DFT results

| compound | space group | system | theory | remark | result |
|---|---|---|---|---|---|
| Ca1 Ge1 | Cmcm, orthorhombic | r²SCAN geometry, c < a < b setting | r²SCAN + spin-orbit coupling | - | ρλ along the a axis at constant λ 31.9 ×10⁻¹⁶ Ω m²; b-axis ρ₀λ figure of merit in the constant-mean-free-path approximation 54.2 ×10⁻¹⁶ Ω m²; ρλ along the c axis at constant λ 20.1 ×10⁻¹⁶ Ω m²; ρλ product (constant mean free path, from the direction-averaged conductivity) 30.1 ×10⁻¹⁶ Ω m² |
| Ca2Ni3Ge2 | Pmma | r2SCAN structure, axes b < c < a | DFT (PBEsol) | - | ρλ along the a axis at constant λ 17.6 ×10⁻¹⁶ Ω m²; b-axis ρ₀λ figure of merit in the constant-mean-free-path approximation 12.1 ×10⁻¹⁶ Ω m²; ρλ along the c axis at constant λ 63.0 ×10⁻¹⁶ Ω m²; ρλ product (constant mean free path, from the direction-averaged conductivity) 19.3 ×10⁻¹⁶ Ω m² |
| Au2 Ga2 In1 | P6_3/mmc, hexagonal | - | r2SCAN meta-GGA | not checked against measurements | ρλ along the a axis at constant λ 10.4 ×10⁻¹⁶ Ω m²; ρλ along the c axis at constant λ 19.5 ×10⁻¹⁶ Ω m²; direction-averaged ρ₀λ product (constant mean free path approximation) 12.3 ×10⁻¹⁶ Ω m² |
| Ni1 P1 | Pbca, orthorhombic | after r2SCAN structural relaxation, unit cell with a < c < b | LAK | - | ρλ along the a axis at constant λ 30.6 ×10⁻¹⁶ Ω m²; b-axis ρ₀λ figure of merit in the constant-mean-free-path approximation 25.6 ×10⁻¹⁶ Ω m²; ρλ along the c axis at constant λ 31.9 ×10⁻¹⁶ Ω m²; ρλ product (constant mean free path, from the direction-averaged conductivity) 29.1 ×10⁻¹⁶ Ω m² |
| Ca1 In1 Rh1 | Pnma, orthorhombic | r2SCAN-relaxed structure, b < a < c | DFT (PBEsol) | - | ρλ along the a axis at constant λ 17.4 ×10⁻¹⁶ Ω m²; b-axis ρ₀λ figure of merit in the constant-mean-free-path approximation 13.0 ×10⁻¹⁶ Ω m²; ρλ along the c axis at constant λ 16.1 ×10⁻¹⁶ Ω m²; ρλ product (constant mean free path, from the direction-averaged conductivity) 15.3 ×10⁻¹⁶ Ω m² |
| Au2Be | I4/mmm | - | r2SCAN meta-GGA | not checked against measurements | ρλ along the a axis at constant λ 8.70 ×10⁻¹⁶ Ω m²; ρλ along the c axis at constant λ 8.62 ×10⁻¹⁶ Ω m²; direction-averaged ρ₀λ product (constant mean free path approximation) 8.67 ×10⁻¹⁶ Ω m² |
| Au1 Ga1 Zr1 | P-6m2, hexagonal | r2SCAN-optimized geometry | r2SCAN meta-GGA | - | ρλ along the a axis at constant λ 41.8 ×10⁻¹⁶ Ω m²; ρλ along the c axis at constant λ 37.0 ×10⁻¹⁶ Ω m²; ρλ product (constant mean free path, from the direction-averaged conductivity) 40.1 ×10⁻¹⁶ Ω m² |
| Ir1 Si1 Zr1 | Pnma, orthorhombic | r2SCAN-relaxed structure, b < a < c | HSE06 hybrid DFT | - | ρλ along the a axis at constant λ 27.2 ×10⁻¹⁶ Ω m²; b-axis ρ₀λ figure of merit in the constant-mean-free-path approximation 18.3 ×10⁻¹⁶ Ω m²; ρλ along the c axis at constant λ 15.2 ×10⁻¹⁶ Ω m²; ρλ product (constant mean free path, from the direction-averaged conductivity) 19.1 ×10⁻¹⁶ Ω m² |
| alpha′-Ag3In | - | r2SCAN-optimized geometry | LAK | - | resistivity–mean free path product, constant-λ approximation 9.13 ×10⁻¹⁶ Ω m² |
| Ga2 Mg1 Sc2 | P4/mbm, tetragonal | r2SCAN-optimized geometry | LAK | - | ρλ along the a axis at constant λ 21.0 ×10⁻¹⁶ Ω m²; ρλ along the c axis at constant λ 11.3 ×10⁻¹⁶ Ω m²; ρλ product (constant mean free path, from the direction-averaged conductivity) 16.3 ×10⁻¹⁶ Ω m² |
| B2 AgCd | - | - | HSE06 hybrid DFT | not checked against measurements; the lattice has imaginary phonons at 295 K in one or more functionals | resistivity–mean free path product, constant-λ approximation 9.17 ×10⁻¹⁶ Ω m² |
| B2 Ni1 Ta1 | Pnma, orthorhombic | r2SCAN-relaxed structure, b < a < c | HSE06 hybrid DFT | - | ρλ along the a axis at constant λ 14.8 ×10⁻¹⁶ Ω m²; b-axis ρ₀λ figure of merit in the constant-mean-free-path approximation 20.2 ×10⁻¹⁶ Ω m²; ρλ along the c axis at constant λ 46.6 ×10⁻¹⁶ Ω m²; ρλ product (constant mean free path, from the direction-averaged conductivity) 21.6 ×10⁻¹⁶ Ω m² |